Calculations on magnesium-site gallium neighboring magnesium-site gallium (GaMg–GaMg) in cubic MgO (Fm-3m) (charge -1, spin 1/2, about C2h symmetry, nucleus: Mg with 6 O at 2.01 to 2.12 Å, 4.24 Å from the atom with the most spin, mean of 4 alike) with PBEsol on HSE06 geometries (remark: this charge is never the stable one) yield a ²⁵Mg nuclear quadrupole coupling constant of -3.94 MHz and an atomic spin population (Voronoi partitioning) of 0.004 electrons.